DFT results

V3CrMoAl [I4/mmm] by r2SCAN-L → electronic density of states near the Fermi level (within about 0.4 eV) 0.861 states/eV per atom